r2SCAN+rVV10 with HSE06 band edges gives a tantalum-on-magnesium substitution (Ta_{Mg}) in CdMg₃Te₄ (#215) (an ordered alloy) (remark: spin-orbit coupling matters here, and is left out; less sure for a partly filled d or f shell; an unsure finite-size correction; the host's gap may be too narrow) a (3+/2+) defect level above the top of the valence band of 0.34 eV and a (3+/2+) defect level below the bottom of the conduction band of 2.42 eV.

HISS predicts that a titanium-on-molybdenum substitution (Ti_{Mo}) in 2H-molybdenum disulphide (net spin 0 μB at charge 0 and 1 μB at charge -1) (remark: this method missed its lab check) has a (0/1-) defect level above the top of the valence band of 0.10 eV and a (0/1-) defect level below the bottom of the conduction band of 1.23 eV.

r2SCAN with HSE06 band edges gives a palladium interstitial (Pdᵢ) in CuAu-I AlAs₂Ga (an ordered alloy) (remark: a lower state may be missing; less sure for a partly filled d or f shell) a (1+/0) defect level above the top of the valence band of 0.17 eV and a (1+/0) defect level below the bottom of the conduction band of 1.68 eV.

DD-RSH-CAM predicts that B on Se's site in Zn4SeS3 (P-43m) (an ordered alloy) (remark: an unsure finite-size correction) has a (5+/3+) defect level above the top of the valence band of 0.47 eV and a (5+/3+) defect level below the bottom of the conduction band of 3.24 eV.

r2SCAN with HSE06 band edges predicts that Ga on Hf's site in HfZrO4 (P-1) (an ordered alloy) (remark: the host's gap may be too narrow; the carriers probably lie mostly on the host's atoms; this method missed its lab check) has a (1+/1-) defect level above the top of the valence band of 0.97 eV and a (1+/1-) defect level below the bottom of the conduction band of 4.41 eV.

r2SCAN gives a selenium–vacancy defect pair (Se_{As}–v_{Ga}) in zinc-blende gallium(III) arsenide (in its lowest form at each charge) a (1-/2-) defect level above the top of the valence band of 0.34 eV, a pressure coefficient of the (-1/-2) transition level relative to the valence band maximum of -2 meV/GPa and a pressure dependence of the (-1/-2) level depth below E_C, d(E_C − E_T)/dP of 113 meV/GPa.

HSE06 predicts that a cadmium-on-aluminum substitution (Cd_{Al}) in AlAs₈Ga₇ (#216) (an ordered alloy) (remark: spin-orbit coupling matters here, and is left out; may be too deep; not checked against measurements) has a (0/1-) defect level above the top of the valence band of 0.12 eV and a (0/1-) defect level below the bottom of the conduction band of 1.36 eV.

r2SCAN predicts that an arsenic-on-aluminum substitution (As_{Al}) in w-aluminum nitride (net spin 0 μB at charge 0 and 1 μB at charge -1) (remark: one charge is never the lowest (negative U); this method missed its lab check) has a (0/1-) defect level above the top of the valence band of 3.99 eV and a (0/1-) defect level below the bottom of the conduction band of 0.92 eV.

r2SCAN gives a barium–niobium defect pair (Ba_{Hf}–Nb_{Hf}) in monoclinic hafnia (in its lowest form at each charge) (remark: not checked against measurements) a (1-/2-) defect level above the top of the valence band of 3.58 eV, a pressure coefficient of the (-1/-2) transition level relative to the valence band maximum of 10 meV/GPa and a pressure dependence of the (-1/-2) level depth below E_C, d(E_C − E_T)/dP of -5 meV/GPa.

r2SCAN with HSE06 band edges predicts that a silver-on-titanium substitution (Ag_{Ti}) in PZT 50/50 (#160) (remark: less sure for a partly filled d or f shell; a charge may not be stable; the host's gap is unsure) has a (0/1-) defect level above the top of the valence band of 0.75 eV, a (0/1-) defect level below the bottom of the conduction band of 3.13 eV, a (1-/2-) defect level above the top of the valence band of 1.41 eV, a (1-/2-) defect level below the bottom of the conduction band of 2.47 eV, a (2-/3-) defect level above the top of the valence band of 1.62 eV and a (2-/3-) defect level below the bottom of the conduction band of 2.26 eV.

r2SCAN predicts that Hf on La's site next to a vacancy of La in hexagonal La2O3 (P-3m1) (in its lowest form at each charge) (remark: not checked against measurements) has a (2-/3-) defect level above the top of the valence band of 4.19 eV, a pressure coefficient of the (-2/-3) transition level relative to the valence band maximum of -2 meV/GPa and a pressure dependence of the (-2/-3) level depth below E_C, d(E_C − E_T)/dP of 4 meV/GPa.

HSE06 gives a chromium interstitial (Crᵢ) in rhombohedral BTO (#160) (remark: a lower state may be missing; less sure for a partly filled d or f shell; the host's gap is unsure; this method missed its lab check) a (2+/0) defect level above the top of the valence band of 3.70 eV and a (2+/0) defect level below the bottom of the conduction band of 0.46 eV.

r2SCAN predicts that a hafnium–vacancy defect pair (Hf_{Ge}–v_{Ge}) in α-quartz germania (in its lowest form at each charge) (remark: not checked against measurements) has a (0/1-) defect level above the top of the valence band of 2.02 eV.

HISS gives an indium-on-phosphorus antisite (In_{P}) in zinc-blende indium(III) phosphide (net spin 3 μB at charge +1 and 2 μB at charge 0) (remark: this method missed its lab check) a (1+/0) defect level above the top of the valence band of 0.83 eV and a (1+/0) defect level below the bottom of the conduction band of 0.90 eV.

DD-r2SCAN predicts that a germanium–oxygen defect pair (Ge_{Si}–O_{C}) in 4H-silicon carbide (#186) (in its lowest form at each charge) (remark: its two charges lie on unlike sites or axes; not checked against measurements) has a (2+/1+) defect level above the top of the valence band of 1.90 eV, a pressure coefficient of the (+2/+1) transition level relative to the valence band maximum of 13 meV/GPa and a pressure dependence of the (+2/+1) level depth below E_C, d(E_C − E_T)/dP of -10 meV/GPa.

DD-RSH-CAM predicts that interstitial Ar in HfSiO4 (I41/amd) (remark: the carriers may be the host's own; a lower state may be missing; the guest may have taken a host atom's site; this method missed its lab check) has a (2+/0) defect level above the top of the valence band of 2.80 eV and a (2+/0) defect level below the bottom of the conduction band of 6.09 eV.

r2SCAN with HSE06 band edges predicts that a nickel interstitial (Niᵢ) in Al₃InP₄ (#215) (an ordered alloy) (remark: a lower state may be missing; less sure for a partly filled d or f shell; a charge may not be stable; the host's gap may be too narrow) has a (2+/1+) defect level above the top of the valence band of 0.22 eV and a (2+/1+) defect level below the bottom of the conduction band of 2.18 eV.

r2SCAN with HSE06 band edges gives a manganese-on-aluminum substitution (Mn_{Al}) in Al₇N₈Sc (#8) (an ordered alloy, on the 2a site with 4 N neighbours at a mean 1.91 Å) (remark: less sure for a partly filled d or f shell; the host's gap may be too narrow; this method missed its lab check) a (2+/1+) defect level above the top of the valence band of 1.19 eV, a (2+/1+) defect level below the bottom of the conduction band of 4.16 eV, a (1+/0) defect level above the top of the valence band of 1.95 eV, a (1+/0) defect level below the bottom of the conduction band of 3.40 eV, a (0/1-) defect level above the top of the valence band of 2.50 eV and a (0/1-) defect level below the bottom of the conduction band of 2.85 eV.

DD-RSH-CAM + a hydrogenic model with r2SCAN's band mass gives a nitrogen-on-selenium substitution (N_{Se}) in rock-salt lead(II) selenide (#225) (remark: spin-orbit coupling matters here, and is left out; this method missed its lab check) a (0/1-) defect level above the top of the valence band of 0.00 eV and a (0/1-) defect level below the bottom of the conduction band of 0.54 eV.

HSE06 on r2SCAN geometries predicts that interstitial Co in amorphous ZnSnO₃ (mean over cells' lowest sites) (remark: not checked against measurements; a learned potential made the glass; charge or spin leaves the guest in some cells; an electronic state is unsure; this method may prefer other sites) has a (3+/2+) defect level above the top of the valence band of 1.18 eV.

DD-RSH-CAM gives a nitrogen-on-tellurium substitution (N_{Te}) in α-germanium monotelluride (remark: spin-orbit coupling matters here, and is left out; a charge may not be stable; this method missed its lab check) a (1-/3-) defect level above the top of the valence band of 0.31 eV and a (1-/3-) defect level below the bottom of the conduction band of 0.23 eV.

HSE06 predicts that a silver-on-gallium substitution (Ag_{Ga}) in cubic gallium(III) phosphide (in its lowest form at each charge) (remark: not checked against measurements) has a (1-/2-) defect level above the top of the valence band of 0.82 eV, a pressure coefficient of the (-1/-2) transition level relative to the valence band maximum of 5 meV/GPa and a pressure dependence of the (-1/-2) level depth below E_C, d(E_C − E_T)/dP of -25 meV/GPa.

r2SCAN with HSE06 band edges predicts that a lithium-on-dysprosium substitution (Li_{Dy}) in dysprosia (#206) (on the 8a site with 6 O neighbours at a mean 2.28 Å) (remark: the host's gap may be too narrow; the carriers probably lie mostly on the host's atoms; 4f levels left out) has a (2+/1+) defect level above the top of the valence band of 0.93 eV and a (2+/1+) defect level below the bottom of the conduction band of 4.53 eV.

r2SCAN with HSE06 band edges gives a ruthenium-on-aluminum substitution (Ru_{Al}) in Al₇BN₈ (#8) (an ordered alloy, on the 4b site with 4 N neighbours at a mean 1.90 Å) (remark: less sure for a partly filled d or f shell; the host's gap may be too narrow) a (1-/2-) defect level above the top of the valence band of 4.12 eV and a (1-/2-) defect level below the bottom of the conduction band of 0.97 eV.